Calculated properties

When Al-Ta co-doped m-Hf₀.₅Zr₀.₅O₂ (P21/c), 6.25 cat% Al and 6.25 cat% Ta (clamped to the polar phase's (001) plane at +2% biaxial strain, in its own lowest orientation, one quasi-random Hf14Zr14Al2Ta2O64 cell) is calculated with r²SCAN (remark: not checked against measurements), the smallest pseudocubic lattice constant is 5.104 Å, the pseudocubic lattice parameter bpc, with apc ≤ bpc ≤ cpc is 5.110 Å and the pseudocubic long-axis length is 5.379 Å.
We ran r2SCAN+rVV10 on the reaction Si-CH3 + NH3 → Si-NH2 + CH4 of one molecule with one Si-CH3 bond in hydrogenated amorphous silicon carbonitride (SiCN:H) with 39% H (modelled as Si36N22C28H54) (at one 1.87 Å bond picked as typical, with the attacked Si bonded to 2 N and 2 C, and the leaving C to 3 H and 1 Si at angles of 110°, 111° and 113° to the bond) (remark: barely checked against measurements; the glass is a bond-switching model; probably about 0.2 eV too low, to judge by coupled cluster on molecules) and found that its ETS (vs. free gas + empty glass) is 2.03 eV and its energy barrier relative to the most stable pre-reaction complex at the bond is 1.77 eV.
When fluorine incorporated on the carbon sublattice adjacent to an interstitial nitrogen atom in 4H-SiC (4H polytype, charge +1, spin 1/2, on the hexagonal site of C, about Cs symmetry, nucleus: Si with 4 C at 1.88 Å, 4.26 Å from the atom with the most spin) is calculated with r2SCAN on HSE06 geometries (remark: a lower, rearranged state exists), the local spin population from Voronoi analysis is 0.018 electrons.
When the gas-phase silylation reaction GeH₄ + Si₂H₆ → GeH₃SiH₃ + SiH₄ is calculated with CCSD(T)//ωB97X-D3(BJ) (remark: not checked against measurements; its basis overbinds saddles with such heavy atoms, so the barrier is probably too low), the H(TS) − H(separated reactants) at 298 K on the singlet (S = 0) surface is 303.5 kJ mol⁻¹.
We ran ωB97M-V/SMD//B3LYP-D4 on the Si–N scission reaction between F⁻ and a water-solvated silicon nitride cluster (Si(OH)₃-NHSiH₃) (1 further explicit water, etchant at 1 mol/L, associative path) (remark: this method missed its lab check; with so few waters the separated reactants lie too high, so the etchant seems too reactive; ωB97M-V's Si-N barriers are far below those from measured etch rates) and found that its free energy of activation ΔG_act (25 °C, max. rise from reactants or any prior minimum) is 47.7 kJ mol⁻¹, its log10(k_Eyring/s⁻¹) per bond at 25 °C with 1 mol/L etchant is 4.4 and its decimal logarithm of the second-order Eyring rate coefficient per bond in dm³ mol⁻¹ s⁻¹ at 25 °C and infinite dilution is 6.9.
When an O atom (bonded to 2 In and 1 Zn at 1.95 to 2.16 Å) in amorphous 3:2:1 indium-gallium-zinc oxide (defect-free, quenched sample 2) is calculated with r2SCAN with semicore states (remark: such values missed their lab check; a learned potential made the glass), the ¹⁷O quadrupole coupling constant (C_Q) is 3.12 MHz.
We ran r2SCAN-D4//rev-vdW-DF2 on the sublimation 1/2 Cu2(C10H17N2)2(s) → CuC10H17N2(g) (C10H17N2 has SMILES CC1(C)CC2CC(C)(C)[N-]C2=N1) (molecular crystal, space group Pbca, 4 formula units per primitive cell) (remark: the same calculation in rev-vdW-DF2 missed its lab check on differences between like compounds) and found that its sublimation energy at 0 K without ZPE is 363.0 kJ mol⁻¹ and its molar enthalpy of sublimation at T = 298 K is 356.5 kJ mol⁻¹.
We ran ωB97M-V//ωB97X-D3(BJ) on the gas-phase dissociation Rh(Me-amd)(C2H4)2⁺ → Rh(C2H4)2⁺ + Me-amd (Me-amd: N,N'-dimethylacetamidinato) (remark: not checked against measurements; a ground state's spin is unsure) and found that its energy change on dissociation at 0 K is 3.49 eV.